First-principles data

Calculations on Ga replacing Sn next to Ga replacing Sn in tetragonal rutile O2Sn (charge -1, spin 1/2, about Cs symmetry, nucleus: Ga with 6 O at 1.94 to 2.17 Å, part of the defect, 2.17 Å from the atom with the most spin) with PBEsol on HSE06 geometries (remark: the isotropic part lacks core polarization) yield a Fermi contact term for ⁶⁹Ga of -46.0 MHz and a b(⁶⁹Ga) (axial hf term, A∥ = a + 2b) of -0.63 MHz.

Calculations on As replacing Ga in beta-Ga2O3 (charge +1, spin 1/2, on the Ga site with 4 O at a mean 1.84 Å, about Cs symmetry, nucleus: Ga with 6 O at 1.91 to 2.10 Å, 3.52 Å from the atom with the most spin, mean of 2 alike) with r²SCAN on HSE06 geometries (remark: this charge is never the stable one; the isotropic part lacks core polarization; in a test radical the isotropic part was over 25% off the all-electron value) yield a Fermi contact term for ⁶⁹Ga of 33.6 MHz and a b(⁶⁹Ga) (axial hf term, A∥ = a + 2b) of 2.40 MHz.

With DD-PBE0 on HSE06 geometries, we obtain for Mg replacing Ga next to Mg replacing Ga in wurtzite GaN (charge -1, spin 1/2, about Cs symmetry, nucleus: Ga with 4 N at 1.93 to 1.96 Å, 4.96 Å from the atom with the most spin, mean of 2 alike) (remark: the isotropic part lacks core polarization) a Fermi contact term for ⁶⁹Ga of -8.89 MHz and a b(⁶⁹Ga) (axial hf term, A∥ = a + 2b) of 1.65 MHz.

Calculations on a P monovacancy next to Mg replacing Ga in zinc blende GaP (space group F-43m, no. 216) (charge -1, spin 1/2, about Cs symmetry, nucleus: Ga with 3 P at 2.38 to 2.41 Å, with the most spin) with HSE06 (remark: the isotropic part lacks core polarization) yield a Fermi contact term for ⁶⁹Ga of 1835 MHz and a b(⁶⁹Ga) (axial hf term, A∥ = a + 2b) of 72.6 MHz.

Calculations on an In monovacancy next to N replacing O in GaInO4Zn (space group P2/m, no. 10) (Ga and Zn ordered in rows, charge -1, spin 1/2, on the In site with 6 O at a mean 2.19 Å and the O site with 1 Ga and 3 In at a mean 2.15 Å, about C1 symmetry, nucleus: Ga with 4 O at 1.83 to 2.09 Å and 1 N at 2.00 Å, 2.0 Å from the atom with the most spin) with DD-PBE0 on HSE06 geometries (remark: this charge is never the stable one; the isotropic part lacks core polarization) yield a Fermi contact term for ⁶⁹Ga of -75.5 MHz and a b(⁶⁹Ga) (axial hf term, A∥ = a + 2b) of 2.44 MHz.

With r²SCAN on HSE06 geometries, we obtain for Ga replacing Mg in MgO (space group Fm-3m, no. 225) (charge 0, spin 1/2, about Oh symmetry, nucleus: Ga with 6 O at 2.16 to 2.19 Å, part of the defect and with the most spin) (remark: this charge is never the stable one; the isotropic part lacks core polarization; in a test radical the isotropic part was over 25% off the all-electron value) a Fermi contact term for ⁶⁹Ga of 8013 MHz and a b(⁶⁹Ga) (axial hf term, A∥ = a + 2b) of 0.00 MHz.

With r²SCAN on HSE06 geometries, we obtain for Pt at an interstitial site in ZB AsGa (charge +1, spin 1/2, about C1 symmetry, nucleus: Ga with 4 As at 2.41 to 2.75 Å and 1 Pt at 2.49 Å, 2.75 Å from the atom with the most spin) (remark: the isotropic part lacks core polarization; in a test radical the isotropic part was over 25% off the all-electron value) a Fermi contact term for ⁶⁹Ga of -17.9 MHz and a b(⁶⁹Ga) (axial hf term, A∥ = a + 2b) of -3.59 MHz.

Calculations on Ni at an interstitial site next to a substitutional Ga dopant in Si-I (charge 0, spin 1/2, about Cs symmetry, nucleus: Ga with 4 Si at 2.36 to 2.55 Å and 1 Ni at 2.37 Å, part of the defect, 2.37 Å from the atom with the most spin) with HSE06 (remark: the isotropic part lacks core polarization) yield a Fermi contact term for ⁶⁹Ga of 3.29 MHz and a b(⁶⁹Ga) (axial hf term, A∥ = a + 2b) of 34.4 MHz.

With HSE06, we obtain for Sc replacing Zr next to Ga replacing Zr in monoclinic O2Zr (charge -1, spin 1/2, about C1 symmetry, nucleus: Ga with 6 O at 1.92 to 2.11 Å, part of the defect, 2.11 Å from the atom with the most spin) (remark: this charge is never the stable one; the isotropic part lacks core polarization) a Fermi contact term for ⁶⁹Ga of -53.2 MHz and a b(⁶⁹Ga) (axial hf term, A∥ = a + 2b) of -0.92 MHz.

With HSE06, we obtain for Ga on Si's site next to P on Si's site in alpha-quartz SiO2 (space group P3221) (charge +1, spin 1/2, about C1 symmetry, nucleus: Ga with 4 O at 1.75 to 1.92 Å, part of the defect, 1.92 Å from the atom with the most spin) (remark: HSE06, which gave the structure, may spread the hole too far; the isotropic part lacks core polarization) a Fermi contact term for ⁶⁹Ga of -82.2 MHz and a b(⁶⁹Ga) (axial hf term, A∥ = a + 2b) of 1.45 MHz.